Relaxed structures from a DFT study of an O vacancy near the interface of amorphous SiO2 on β-Ga2O3(010)

They can include metastable forms and reference structures, such as a clean host or a free molecule. Learned potentials proposed many of the starting structures, and made any amorphous part.

A periodic cell (Ga64O175Si40), relaxed in HSE06:
279
Lattice="12.2476 0 0 -2.7362 11.2917 0 0 0 24.9266" pbc="T T T"
O 1.22 3.106 0.114
O 8.759 5.141 0.344
O 9.949 2.737 0.443
Ga 6.736 5.106 0.511
Ga 9.783 6.743 0.488
O 7.629 10.509 0.532
Ga 0.224 4.54 0.578
Ga 4.11 0.916 0.692
O 6.119 1.362 0.842
O 5.26 4.187 0.756
O 4.606 7.04 0.768
O 8.413 8.078 0.785
O 4.012 9.618 0.826
O 1.127 6.1 0.887
O 2.217 0.659 1.034
O 0.496 8.777 0.976
Ga 5.593 10.392 1.007
Ga -2.163 11.232 1.026
Ga 2.887 6.419 1.196
O -1.506 6.809 2.066
O -0.707 4.128 2.176
Ga 0.41 7.446 2.212
Ga 2.927 9.55 2.248
O -2.238 9.799 2.206
O 0.009 1.184 2.331
Ga 4.464 3.829 2.277
O 6.935 5.901 2.262
Ga 7.096 1.541 2.427
O 3.788 2.125 2.358
O 7.853 3.222 2.387
Ga 9.766 3.402 2.399
Ga 5.672 7.217 2.379
O 6.351 8.939 2.369
O 1.8 10.95 2.391
O 8.363 0.197 2.528
Ga 1.903 1.755 2.494
O 3.173 5.141 2.478
O 2.44 7.718 2.493
Ga 8.277 9.076 2.507
Ga 0.291 4.295 3.744
Ga 7.252 4.576 3.74
O 9.256 4.819 3.739
Ga 9.89 6.562 3.723
Ga -1.082 9.925 3.722
Ga 11.243 0.884 3.803
O 10.038 2.259 3.837
O 0.877 6.05 3.833
O 0.033 8.49 3.791
O 2.285 0.384 3.906
Ga 4.319 0.659 3.928
O 1.538 2.961 3.859
O 5.432 3.986 3.857
O 4.741 6.933 3.907
O 8.618 7.883 3.872
O 3.973 9.634 3.861
O 7.83 10.434 3.889
O 6.13 1.306 3.953
Ga 2.884 6.327 3.975
Ga 5.792 10.214 3.961
O -0.685 4.04 5.286
O 7.03 5.691 5.328
O -1.45 6.715 5.321
Ga 0.376 7.334 5.348
O -2.042 9.694 5.318
O -0.036 1.07 5.359
Ga 1.799 1.687 5.365
O 3.77 1.969 5.371
O 7.78 3.178 5.358
Ga 9.735 3.431 5.361
Ga 4.416 3.724 5.383
O 3.172 5.087 5.399
Ga 5.796 7.04 5.415
O 2.369 7.609 5.404
O 6.365 8.826 5.39
Ga 8.368 9.087 5.408
Ga 2.992 9.379 5.382
O 1.753 10.726 5.441
O 8.343 0.051 5.484
Ga 7.143 1.439 5.471
O 9.995 2.188 6.824
O 1.54 2.841 6.844
Ga 0.339 4.216 6.801
Ga 7.241 4.472 6.844
O 9.24 4.718 6.826
O 2.301 0.322 6.907
Ga 11.221 0.839 6.882
O 5.409 3.872 6.93
O 0.918 5.973 6.875
Ga 2.929 6.237 6.906
Ga 9.808 6.489 6.868
O 4.791 6.824 6.932
O 8.601 7.873 6.864
O 0.138 8.449 6.908
O 3.967 9.518 6.941
Ga -1.047 9.843 6.871
Ga 5.814 10.102 6.94
O 7.845 10.378 6.91
Ga 4.276 0.574 6.995
O 6.094 1.164 6.955
Ga 1.812 1.643 8.315
O 7.736 3.052 8.33
Ga 9.751 3.316 8.321
O -0.664 3.967 8.311
O 3.18 4.959 8.342
O -0.006 0.961 8.407
O 7.078 5.647 8.379
O -1.468 6.628 8.443
Ga 0.384 7.225 8.436
O 2.393 7.518 8.417
O 6.329 8.782 8.421
Ga 8.35 9.06 8.373
O -2.035 9.595 8.412
Ga 7.041 1.339 8.514
O 3.77 1.916 8.451
Ga 5.815 6.978 8.476
Ga 2.962 9.302 8.481
O 1.736 10.668 8.536
O 5.544 11.281 8.462
Ga 4.481 3.661 8.551
O 9.301 4.557 9.73
O 10.111 2.109 9.839
O 1.461 2.757 9.806
Ga 0.313 4.178 9.828
Ga 2.929 6.103 9.794
O 8.535 7.781 9.79
Ga 11.252 0.726 9.949
Ga 7.332 4.332 9.863
O 1.014 5.88 9.887
Ga 9.719 6.364 9.935
Ga 5.743 10.081 9.896
O 7.806 10.333 9.9
O 2.277 0.163 10.001
O 6.005 1.173 10.033
O 4.723 6.844 9.952
O 0.071 8.248 10.012
O 3.897 9.493 10.035
Ga -1.043 9.666 9.966
Ga 4.231 0.498 10.147
O 5.478 4.1 10.053
O 7.852 3.08 11.207
Ga 1.764 1.64 11.266
Ga 9.73 3.258 11.275
O 3.445 5.118 11.344
Ga 8.122 8.766 11.309
O 3.598 1.875 11.425
O -0.62 3.888 11.404
O 7.182 5.702 11.383
Ga 5.285 5.765 11.358
O 9.92 9.578 11.394
O 8.117 0.072 11.498
O 6.28 9.114 11.514
O 0.057 0.827 11.586
Ga 6.994 1.536 11.569
Ga 2.949 8.899 11.595
O 9.785 6.038 11.731
Ga 0.923 7.309 11.711
O 1.605 10.434 11.763
Ga 3.455 3.528 12.161
O 1.649 3.194 12.529
Si 8.355 6.217 12.486
Si -2.267 10.775 12.487
Si 5.482 10.109 12.575
Si 0.33 4.204 12.747
O 0.699 5.742 12.711
O -0.031 8.555 12.69
O 8.134 7.759 12.816
O 9.82 2.393 12.867
O 4.082 9.459 12.934
O -0.734 11.1 12.894
O 5.919 1.57 12.996
Si 0.545 10.012 12.967
O 5.039 6.312 13.104
O 4.629 3.796 13.688
O 8.967 10.449 13.654
O 8.373 5.307 13.809
O 6.358 10.624 13.816
O -0.383 3.549 14.041
Si 5.73 2.561 14.2
Si 10.537 2.628 14.269
Si 4.549 5.426 14.313
O 1.072 10.034 14.498
Si 7.728 10.907 14.616
O 7.084 3.242 14.658
O 3.007 5.551 14.809
O 10.769 1.163 14.951
Si 8.27 4.27 15.027
O 9.618 3.461 15.298
O 5.014 1.851 15.431
O 5.546 5.483 15.549
O 1.299 7.528 15.572
Si 1.246 9.147 15.839
O 7.66 9.985 15.927
Si 2.324 6.354 16.06
O 7.929 5.01 16.413
O 7.058 7.448 16.41
O 2.648 9.579 16.506
O 5.165 9.257 16.555
Si 6.632 5.928 16.662
O 3.584 7.127 16.732
Si 6.733 8.975 16.777
Si 4.617 2.041 16.969
O 0.121 9.495 16.951
O 3.103 1.506 17.071
O 1.626 5.296 17.095
Si 3.803 8.678 17.165
O 4.695 3.6 17.409
O 5.586 1.215 17.965
O 6.082 5.645 18.161
O 0.818 1.889 18.33
O 6.954 9.14 18.348
O 10.541 2.119 18.385
Si 2.337 1.401 18.484
O 7.993 1.999 18.525
O 8.81 10.958 18.476
Si 1.104 5.478 18.644
Si -0.033 9.684 18.556
Si 5.275 4.365 18.73
O -0.504 5.381 18.747
O 3.7 8.652 18.784
Si 11.748 1.208 18.929
O 1.608 6.965 18.967
O -1.185 8.665 19.013
O -0.463 11.173 18.962
Si 6.527 1.765 19.165
Si 9.282 2.661 19.23
O 9.418 4.262 19.339
O 1.317 9.449 19.409
Si 7.848 9.98 19.356
O 3.121 2.334 19.534
O 6.109 3.277 19.588
Si 2.358 8.232 19.599
O 4.11 4.815 19.743
O 1.627 4.444 19.785
Si 10.576 5.26 19.861
O 9.84 6.659 20.1
Si 10.121 8.225 20.231
O 8.704 8.954 20.229
Si 3.002 3.758 20.306
O 6.444 0.755 20.411
O 6.928 10.836 20.364
O 11.679 1.163 20.563
O 9.287 2.112 20.753
O 2.66 7.864 21.123
Si 10.19 0.846 21.2
O -0.99 4.849 21.288
O -1.437 8.615 21.634
Si 5.758 0.409 21.843
O 4.242 0.948 21.838
O 3.214 3.414 21.872
O 3.236 10.134 22.16
Si 2.88 8.607 22.533
O 10.085 0.586 22.739
Si 11.112 4.214 22.748
Si 3.431 2.019 22.771
O -0.255 2.866 22.838
O 9.53 3.84 22.945
O 6.551 1.234 22.979
O 1.911 1.451 22.962
O 4.112 7.762 23.216
Si -1.862 8.727 23.172
O 8.844 9.315 23.374
O 1.56 8.447 23.451
Si 0.764 2.11 23.844
O 10.358 7.285 23.839
O -0.829 9.715 23.916
O 6.386 6.267 24.031
O -0.838 5.013 24.121
O 4.067 2.209 24.209
Si 5.315 7.434 24.21
O 6.248 8.805 24.292
Si 7.024 1.586 24.437
O 7.511 3.159 24.404
Si 9.023 3.742 24.449
O -0.145 0.886 24.516
Ga 10.206 0.963 24.468
Si 0.718 9.441 24.471
O 1.558 10.778 24.497
Si 7.82 9.111 24.577
O 8.345 0.667 24.793

A periodic cell (Ga128O351Si80, charge +2), relaxed in HSE06:
559
Lattice="9.5114 11.2917 0 -14.9839 11.2917 0 0 0 24.9266" pbc="T T T"
O 1.213 3.094 0.147
O -1.522 14.381 0.135
O -3.506 5.13 0.354
O -5.032 14.028 0.428
O -6.218 16.421 0.353
O -2.313 2.736 0.456
Ga -5.528 5.107 0.52
Ga -2.48 6.729 0.484
O -4.626 10.503 0.531
O 7.622 10.499 0.542
Ga -8.243 16.387 0.517
Ga -5.217 18.037 0.498
Ga 0.218 4.54 0.582
Ga -2.514 15.833 0.56
Ga -10.871 12.186 0.68
Ga 1.382 12.207 0.661
O -7.649 7.036 0.784
O 4.602 7.03 0.781
O -3.844 8.073 0.787
O -8.237 9.614 0.811
O 3.998 9.607 0.825
O -8.861 12.649 0.821
O 3.375 12.648 0.835
O -9.718 15.467 0.762
O 2.524 15.463 0.792
O -6.59 19.365 0.791
O 1.117 6.104 0.893
O -1.611 17.384 0.913
O 0.548 8.799 1.006
Ga -6.662 10.402 0.983
Ga 5.577 10.386 1.001
Ga -14.406 11.215 1.015
Ga -2.136 11.215 1
O -12.767 11.945 1.033
O -0.503 11.961 1.022
O -2.219 20.069 0.977
Ga 2.879 6.416 1.192
Ga 0.146 17.709 1.221
O -1.505 6.821 2.054
O -4.252 18.116 2.072
O -0.723 4.139 2.181
Ga 0.408 7.45 2.217
Ga 2.899 9.544 2.234
Ga -9.333 9.551 2.222
O -2.227 9.802 2.201
O -3.461 15.438 2.161
Ga -2.331 18.745 2.216
O -4.988 21.09 2.21
O -0.002 1.178 2.32
O -5.325 5.911 2.275
O -2.722 12.474 2.304
Ga -10.529 15.119 2.274
Ga 1.723 15.133 2.314
O -8.055 17.195 2.271
Ga -2.495 3.405 2.389
Ga -6.588 7.23 2.392
Ga 5.661 7.213 2.386
O -5.902 8.948 2.375
O 6.33 8.941 2.383
O -10.452 10.958 2.358
O 1.795 10.962 2.361
Ga -7.89 12.84 2.401
Ga 4.352 12.838 2.412
Ga -0.853 13.083 2.448
O -11.208 13.417 2.376
O 1.045 13.427 2.384
O -7.141 14.526 2.378
O 5.102 14.522 2.397
Ga -5.231 14.705 2.373
O 3.159 5.134 2.474
O -9.813 7.724 2.51
O 2.439 7.708 2.507
Ga -3.973 9.091 2.486
O -6.62 11.501 2.506
O 5.609 11.489 2.526
Ga -13.103 13.065 2.466
O 0.436 16.443 2.517
Ga -6.727 20.374 2.497
Ga 0.277 4.309 3.74
Ga -5.007 4.598 3.737
O -3.002 4.83 3.743
Ga -2.368 6.574 3.69
Ga -1.075 9.949 3.714
Ga -2.469 15.615 3.726
Ga -7.746 15.877 3.738
O -5.744 16.122 3.745
Ga -5.112 17.868 3.717
Ga -3.831 21.23 3.717
Ga -1.018 0.887 3.787
O -2.225 2.263 3.833
O 1.519 2.969 3.849
O 0.868 6.063 3.846
O 0.047 8.515 3.8
O -8.282 9.65 3.837
Ga -3.746 12.196 3.77
O -4.953 13.567 3.818
O -1.215 14.282 3.83
O -2.709 19.801 3.793
O -7.513 6.948 3.928
O 4.722 6.935 3.914
O -3.627 7.904 3.861
O 3.946 9.636 3.861
Ga -6.463 10.227 3.933
O -4.411 10.45 3.876
O 7.807 10.439 3.897
O -12.713 11.691 3.899
O -0.458 11.71 3.896
Ga -10.681 11.975 3.88
Ga 1.562 11.99 3.867
O -8.866 12.612 3.925
O 3.377 12.615 3.938
O -9.566 15.289 3.86
O 2.688 15.297 3.899
O -1.866 17.359 3.855
O -6.392 19.184 3.871
Ga 2.868 6.329 3.962
Ga 5.765 10.216 3.95
Ga 0.141 17.634 4.007
Ga -2.526 3.438 5.345
O -0.701 4.056 5.286
O -5.214 5.724 5.337
O -1.448 6.737 5.282
O -2.029 9.719 5.318
O -2.786 12.394 5.339
Ga -13.204 12.992 5.341
Ga -0.964 13.025 5.316
O -7.228 14.491 5.349
Ga -5.274 14.747 5.334
O -3.447 15.358 5.271
O -7.983 16.999 5.34
O -4.2 18.03 5.312
Ga -2.37 18.655 5.349
O -4.802 21.004 5.313
O -0.056 1.083 5.351
O 3.15 5.088 5.391
Ga 5.763 7.048 5.424
Ga -6.458 7.07 5.429
Ga 0.367 7.365 5.356
O -9.889 7.634 5.423
O 2.352 7.618 5.432
O 6.325 8.836 5.408
O -5.888 8.855 5.382
Ga -3.881 9.124 5.376
Ga -9.263 9.397 5.351
Ga 2.969 9.393 5.378
O -10.508 10.74 5.397
O 1.73 10.743 5.396
Ga -7.851 12.746 5.437
Ga 4.393 12.751 5.447
O -11.224 13.268 5.381
O 1.028 13.291 5.393
O 5.026 14.489 5.37
Ga -10.581 15.024 5.377
Ga 1.672 15.058 5.423
Ga -6.641 20.393 5.389
O 5.566 11.343 5.485
O -6.642 11.368 5.454
O 0.433 16.417 5.462
O -2.284 2.187 6.814
O 1.531 2.859 6.832
Ga 0.326 4.229 6.791
Ga -5.007 4.509 6.834
O -3.016 4.727 6.821
Ga -2.478 6.509 6.777
O -3.658 7.909 6.838
Ga -3.798 12.169 6.847
O -5.024 13.511 6.809
O -1.213 14.195 6.798
Ga -2.438 15.559 6.784
Ga -7.763 15.785 6.844
O -5.775 16.031 6.824
Ga -5.204 17.8 6.839
O -6.419 19.178 6.848
Ga -1.056 0.841 6.861
O 0.91 5.987 6.893
Ga 2.898 6.236 6.88
O 4.735 6.853 6.944
O -8.287 9.555 6.912
Ga -1.041 9.875 6.869
Ga -6.443 10.13 6.907
Ga 5.777 10.1 6.927
O -4.402 10.41 6.884
O 7.806 10.385 6.917
O -12.692 11.634 6.901
O -0.444 11.664 6.915
Ga -10.716 11.886 6.92
Ga 1.52 11.922 6.878
O -8.901 12.485 6.928
O 3.338 12.503 6.942
O -9.599 15.189 6.933
O -1.835 17.297 6.896
O -2.623 19.765 6.914
Ga -3.803 21.155 6.858
O -7.438 6.854 6.966
O 0.134 8.466 6.962
O 3.91 9.534 6.971
O 2.667 15.223 6.979
Ga 0.19 17.584 6.972
Ga -1.001 13.016 8.242
Ga -2.499 3.316 8.31
O -0.688 3.945 8.294
O 3.152 4.977 8.326
O -1.507 6.632 8.348
Ga -3.912 9.115 8.331
Ga -13.201 12.951 8.286
O -7.279 14.385 8.335
Ga -5.264 14.64 8.309
O -3.421 15.249 8.298
Ga -6.651 20.354 8.345
O -0.02 0.965 8.381
O -5.104 5.683 8.388
O -9.89 7.586 8.424
O -5.913 8.833 8.402
O 6.279 8.794 8.443
Ga -9.291 9.348 8.445
O -2.034 9.619 8.41
O -6.68 11.334 8.422
O -2.768 12.276 8.377
O 1.004 13.34 8.443
O 5.02 14.356 8.353
O -7.96 16.96 8.393
O -4.238 17.924 8.407
Ga -2.38 18.52 8.43
O -4.802 20.916 8.399
Ga -6.391 7.017 8.494
Ga 5.752 6.988 8.493
Ga 0.333 7.177 8.479
Ga 2.884 9.345 8.49
O -10.517 10.717 8.492
O 1.712 10.761 8.488
O 5.504 11.281 8.466
Ga -7.938 12.658 8.477
Ga 4.3 12.655 8.489
O -11.229 13.244 8.465
O 0.433 16.391 8.47
O 2.292 7.576 8.553
Ga -10.507 14.994 8.55
Ga 1.734 15.118 8.6
O -5.705 15.863 9.742
O -2.149 2.058 9.818
O 1.417 2.727 9.813
Ga 0.257 4.129 9.827
O -2.901 4.561 9.777
Ga 2.841 6.067 9.787
Ga -2.64 6.388 9.752
O -3.76 7.832 9.757
O -4.913 13.405 9.824
O -1.312 14.045 9.787
Ga -2.462 15.477 9.824
O -6.478 19.086 9.764
Ga -4.842 4.342 9.857
O 0.932 5.824 9.852
Ga -6.461 10.149 9.869
Ga 5.784 10.096 9.878
O 7.797 10.337 9.898
O -4.438 10.373 9.88
Ga 8.553 11.999 9.934
Ga -3.737 12.058 9.932
Ga 1.408 12.11 9.861
Ga -7.676 15.66 9.88
O -1.825 17.182 9.913
Ga -5.286 17.67 9.899
Ga -3.81 20.981 9.948
O -7.416 6.871 9.995
O 4.639 6.879 9.961
O -8.3 9.595 9.971
Ga -1.086 9.693 9.976
O -0.444 11.448 10.016
O -12.71 11.463 9.984
Ga -10.782 11.944 9.991
O -8.977 12.505 10.003
O 3.261 12.475 10.027
Ga 0.169 17.591 9.972
O -2.8 19.5 10.025
O 3.839 9.563 10.076
O -9.549 15.435 10.082
O 2.83 15.409 10.083
O -0.214 8.091 10.207
Ga -0.987 12.935 11.244
O -7.159 14.41 11.228
O 5.149 14.378 11.239
Ga -2.503 3.081 11.316
Ga -6.896 5.721 11.34
O -9.854 7.553 11.32
Ga -4.136 8.796 11.302
Ga -13.216 12.905 11.272
Ga -5.283 14.512 11.287
O 0.783 16.347 11.329
Ga -6.851 20.05 11.293
O -0.688 3.816 11.419
O 3.366 5.176 11.36
O -4.868 5.734 11.355
O -2.362 9.608 11.399
O -11.395 13.208 11.389
O 0.857 13.162 11.402
O -3.395 15.125 11.401
O -7.828 17.037 11.388
Ga -9.741 17.103 11.361
O -5.077 20.871 11.396
O -5.936 9.187 11.54
O 6.279 9.155 11.519
O -6.855 11.424 11.489
O 5.335 11.387 11.52
O 0.058 0.808 11.603
O -2.23 6.364 11.602
Ga -9.181 9.211 11.569
O -2.676 12.128 11.589
Ga -8.019 12.862 11.562
Ga 4.227 12.884 11.572
Ga -2.138 18.463 11.644
Ga 3.114 9.671 11.718
O -5.202 17.424 11.706
O -10.624 10.405 11.787
Ga -0.43 7.054 11.87
O 1.413 10.05 11.932
Ga -11.554 14.855 12.14
Ga 0.687 14.811 12.193
Si -3.733 6.273 12.443
O 1.621 3.213 12.52
Si -2.299 10.793 12.511
O -1.114 14.456 12.514
Si -6.634 17.541 12.481
Si -4.969 22.05 12.505
Si -6.715 10.201 12.595
Si 5.618 10.186 12.62
O 0.457 5.706 12.728
O -2.15 16.978 12.742
O -2.768 19.821 12.699
Si 0.259 4.124 12.768
O -4.028 7.779 12.82
O -12.937 11.098 12.842
Si -2.458 15.433 12.754
O -6.883 19.081 12.822
O -2.387 2.205 12.898
O -5.173 13.632 12.874
O -0.397 8.426 13.017
O -8.11 9.554 12.977
Si -11.687 9.974 12.976
O -0.767 11.035 12.964
O 3.15 12.82 12.995
O -9.11 12.856 12.973
O -7.041 6.185 13.106
O 4.979 6.339 13.107
O 4.2 9.597 13.103
Si 0.353 9.814 13.163
O -3.496 5.255 13.661
O -3.315 10.457 13.664
O 1.819 15.022 13.736
O -10.38 15.1 13.654
O -5.877 21.712 13.75
O 6.526 10.67 13.814
O -6.584 16.615 13.789
O -5.887 10.703 13.857
O -0.413 3.471 14.071
O -3.129 14.774 14.056
Si -9.28 13.86 14.174
Si 3.004 13.861 14.182
Si -1.709 2.513 14.314
Si 4.522 5.425 14.315
Si -4.472 13.886 14.287
Si 1.828 16.679 14.312
O 4.346 14.69 14.39
O -11.19 10.024 14.508
O 1.014 9.92 14.61
O -7.914 14.554 14.574
Si -4.516 10.918 14.671
Si 7.861 10.861 14.702
O 2.983 5.524 14.828
O 0.284 16.896 14.753
Si -3.914 4.282 14.899
O -4.205 12.454 15.015
Si -6.73 15.562 14.997
O -1.378 1.111 15.061
O -2.695 3.329 15.286
O -5.396 14.74 15.283
O -9.982 13.17 15.42
O 2.461 13.135 15.482
O -9.447 16.762 15.533
O -6.739 5.422 15.586
O -1.433 18.827 15.578
O 1.28 7.449 15.671
Si -11.003 9.148 15.859
O -4.576 9.961 15.947
Si 1.235 9.057 15.96
O 7.696 9.917 15.971
Si -0.386 17.665 16.041
Si 2.336 6.29 16.124
O -4.278 5.074 16.238
O -5.25 7.441 16.376
O -7.08 16.267 16.394
O -7.924 18.704 16.422
O -9.597 9.592 16.509
Si -5.603 5.905 16.628
O 5.176 9.218 16.591
O -7.074 9.306 16.593
O 2.656 9.514 16.556
O -8.636 7.151 16.706
Si -8.367 17.189 16.664
O 3.606 7.074 16.765
Si 6.743 8.928 16.823
Si -5.518 8.964 16.8
O 0.12 9.443 17.046
O -12.125 9.498 16.968
Si -10.366 13.332 16.969
Si 1.948 13.297 16.997
O 1.654 5.22 17.149
O -11.874 12.781 17.08
O 0.427 12.766 17.05
O -1.066 16.589 17.069
Si 3.822 8.623 17.213
Si -8.438 8.697 17.171
O -10.3 14.889 17.414
O 2.02 14.853 17.43
O -9.377 12.507 17.942
O 2.877 12.452 18.007
O -6.048 5.567 18.147
O -8.911 16.919 18.163
O 0.822 1.875 18.338
O -1.89 13.141 18.294
O -1.692 2.115 18.397
O -5.249 9.08 18.365
O 6.964 9.1 18.388
O -4.421 13.373 18.369
O -3.409 10.92 18.48
O 8.804 10.944 18.49
Si -12.641 12.685 18.496
Si -0.362 12.685 18.464
O -6.974 13.28 18.524
O 5.276 13.269 18.53
Si -12.273 9.682 18.575
Si -0.021 9.672 18.644
Si -1.603 16.774 18.616
Si 1.102 5.447 18.684
Si -9.715 15.641 18.741
Si 2.605 15.622 18.745
O -3.21 16.664 18.72
O -0.507 5.368 18.765
O 3.711 8.602 18.828
O -8.539 8.653 18.788
Si -0.493 1.195 18.943
Si -3.208 12.47 18.914
O -1.117 18.269 18.932
O 1.603 6.948 18.963
O -12.707 11.169 18.983
O -0.411 11.181 18.997
O -3.909 19.95 19.027
O -1.192 8.673 19.076
Si -2.954 2.651 19.239
Si -8.443 13.045 19.156
Si 3.824 13.015 19.197
Si -5.674 13.937 19.212
O -2.834 4.255 19.343
O -5.531 15.54 19.297
O -10.919 9.451 19.423
Si -4.382 9.959 19.37
Si 7.859 9.96 19.384
O 1.332 9.421 19.487
O -11.86 13.625 19.541
O 0.412 13.641 19.497
Si -9.883 8.229 19.598
Si 2.361 8.189 19.638
O 3.4 14.525 19.628
O -8.871 14.554 19.585
O 1.43 16.107 19.73
O 1.62 4.436 19.842
O -1.065 15.753 19.76
O -10.875 16.097 19.756
Si -4.379 16.536 19.834
Si -1.68 5.253 19.878
O -2.413 6.651 20.128
O -5.118 17.931 20.091
Si -4.847 19.497 20.242
Si 3.006 3.748 20.329
Si -2.135 8.216 20.28
O -3.548 8.953 20.287
O -5.314 10.843 20.341
Si 0.304 15.059 20.281
O -6.262 20.231 20.253
O 6.934 10.819 20.386
O -8.546 12.029 20.396
O 3.745 11.997 20.432
O -3.278 12.438 20.549
O -0.563 1.149 20.576
O -5.663 13.41 20.743
O 6.559 13.394 20.762
O -9.587 7.84 21.119
O 2.653 7.792 21.156
Si -4.772 12.134 21.184
Si 7.458 12.126 21.212
O -0.994 4.839 21.3
O -3.699 16.111 21.258
O -4.162 19.883 21.65
O -1.424 8.612 21.67
Si -9.229 11.686 21.829
Si 3.022 11.663 21.846
O -10.745 12.227 21.84
O 1.517 12.23 21.824
O 0.501 14.701 21.846
O -11.757 14.695 21.891
O -9.02 10.118 22.151
O 3.213 10.092 22.157
Si -9.381 8.593 22.526
Si 2.862 8.569 22.549
O -4.883 11.866 22.724
Si -3.855 15.501 22.728
Si -1.14 4.207 22.76
O 7.345 11.874 22.753
Si -11.547 13.297 22.78
Si 0.711 13.312 22.751
O -2.988 14.144 22.842
O -0.248 2.868 22.858
O -5.441 15.147 22.935
O -2.721 3.829 22.953
O -8.432 12.517 22.96
O 3.816 12.483 22.985
O -13.069 12.737 22.981
O -0.809 12.749 22.961
O 4.094 7.737 23.244
O -8.156 7.752 23.229
Si -1.871 8.721 23.198
Si -4.609 20.005 23.179
O -10.711 8.435 23.433
O -3.411 9.308 23.381
O -6.151 20.597 23.376
O 1.535 8.424 23.462
O -1.901 7.271 23.843
Si -1.963 13.394 23.843
O -4.644 18.565 23.848
Si 0.767 2.105 23.86
O -3.586 20.995 23.94
O -5.879 6.261 24.042
O -0.852 9.703 23.977
O -8.591 17.559 24.048
O -0.852 5.009 24.135
O -3.536 16.316 24.085
Si -6.95 7.43 24.218
Si 5.311 7.424 24.222
O -10.911 13.49 24.219
O 1.35 13.506 24.191
O -6.012 8.799 24.294
O 6.232 8.805 24.3
Si -7.958 12.877 24.413
Si 4.284 12.867 24.431
O 4.763 14.441 24.398
O -7.47 14.452 24.385
Si -5.958 15.033 24.432
O -0.148 0.88 24.521
Si -3.239 3.734 24.451
Si -11.537 9.43 24.461
Si 0.719 9.438 24.48
O -10.697 10.766 24.475
O 1.552 10.777 24.466
O -2.87 12.161 24.504
Ga 7.469 12.25 24.479
Ga -4.768 12.25 24.451
Si -4.441 9.104 24.576
Si -7.176 20.397 24.577
O -6.633 11.961 24.77
O 5.607 11.957 24.804
